bare TiN(100), MoO2Cl2 adsorbed on a full inhibitor layer of bis(dimethylamino)dimethylsilane (bound by SiMe2(NMe2)2 → SiC4H12N* + C2H6N*; 1.1 per nm²), less one molecule per cell,, 1.78 nm² cell, gas at 10 Pa
functional: transition-state theory on rev-vdW-DF2//r2SCAN+rVV10
remark: not checked against measurements; its electronic state is in doubt; with estimated vibrations
log10 of the equilibrium fractional coverage by the intact molecule at 400 °C, ignoring reactions: 0.0

wurtzite AlN with Sc on 25% of the cation sites, stress-free, one quasi-random Al36Sc12N48 cell
functional: r2SCAN
lattice parameter a: 3.223 Å
lattice parameter c: 5.010 Å

Cu2O(100) with 5.6 bridging OH per nm² (a model of copper's native oxide), WF6 adsorbed, 1.43 nm² cell
functional: optB88-vdW//r2SCAN+rVV10
remark: not checked against measurements
molecular adsorption energy (negative if bound): -0.63 eV

α-quartz SiO2 (space group P3221), Ge on Si's site next to interstitial F, charge 0, spin 1/2, about C1 symmetry, nucleus: Si with 4 O at 1.61 to 1.62 Å, 4.29 Å from the atom with the most spin
functional: DD-PBE0 on HSE06 geometries
remark: HSE06, which gave the structure, may spread the hole too far
Voronoi spin population of the atom: 0.000 electrons

In(SiCl₃)Cl + Cl⁻ channel of DEA to gaseous In(SiCl₃)Cl₂
functional: B2GP-PLYP-D3(BJ)//ωB97X-D3(BJ)
remark: not checked against measurements
thermochemical reaction threshold ΔE(0 K): 0.23 eV

clean Cu(111) surface versus an a-SiO₂ surface with 4.1 OH groups per nm², initial uptake of HfCl4 after the inhibitor butylphosphonic acid (100 Pa; a full layer wherever it stays), under 10 Pa of precursor
functional: transition-state theory on r2SCAN+rVV10 (no better than guessing on published processes)
remark: this method missed its lab check on sticking probabilities; first steps on ideal surfaces, not a film's selectivity; one patch of a glass that a learned potential made; the limits are for a further step that takes 1 s or no time; the slab has a lower form; this approach missed its lab check on selectivity; uptake on Cu(111) is rough; uptake on SiO2 may be too high
lower bound on the base-10 logarithm of the uptake rate on Cu(111) relative to SiO₂ at 150 °C: -15.8
lower bound on the base-10 logarithm of the uptake rate on Cu(111) relative to SiO₂ at 250 °C: -16.0
lower bound on the base-10 logarithm of the uptake rate on Cu(111) relative to SiO₂ at 350 °C: -16.1
upper limit of log10(R_Cu(111)/R_SiO₂) for uptake at 150 °C: -8.9
upper limit of log10(R_Cu(111)/R_SiO₂) for uptake at 250 °C: -7.9
upper limit of log10(R_Cu(111)/R_SiO₂) for uptake at 350 °C: -7.2

the gas-phase dissociative ionization e⁻ + Si(OMe)3(StBu) → Si(OMe)3 + StBu⁺ (rearranged) + 2 e⁻
functional: r2SCAN-D4//ωB97X-D3(BJ)
remark: not checked against measurements
thermochemical reaction threshold ΔE(0 K): 10.09 eV

interstitial O at the asymmetric 77° grain boundary (9 -5 -4 -3)/(-3 8 -5 -7) in hcp Ru, site ranked 22 of 116 from the most stable by a learned potential, 1.09 solute atoms per nm²
functional: PBEsol
remark: not checked against measurements
segregation energy E_seg, referenced to the lowest-energy site in bulk Ru (negative means segregation is favorable): -1.69 eV

V_O with 2 added H near the a-Al₂O₃/a-InGaZn₄O₇ interface, depth in a-InGaZn₄O₇ = 2.2 Å, relative to interface 1
functional: HSE06
remark: one site in one model
net spin moment of the cell at charge +1: 1 Bohr magnetons
highest Hirshfeld atomic spin density, on Zn, q = +1: 0.19 Bohr magnetons

isolated neutral B–Hf atom pair, most stable electronic state found
functional: scalar-relativistic r2SCAN
E(next) − E(lowest) for the electron configurations found at R = 1.6 Å: 0.28 eV
E(next) − E(lowest) for the electron configurations found at R = 1.8 Å: 0.15 eV

interstitial C inside the layer in free-standing monolayer 2H-WS2
functional: HSE06
remark: the same atoms are lower as another defect; such values missed their lab check
ε(2+/0) − Ev: 0.16 eV
Ec − ε(2+/0): 2.20 eV
CTL (+2/0) w.r.t. vacuum: -5.95 eV

the reaction HCO* → CH* + O* on Si-terminated MnP-type RhSi(011) (axes b < a < c)
functional: rev-vdW-DF2
dTS(C-O), breaking bond: 2.31 Å
rigid-slab imaginary frequency at the first-order saddle point, given as a positive number: 215 1/cm
q_ads(TS), net Bader charge: -1.96 e
ZPE correction to Ea,fwd: -0.07 eV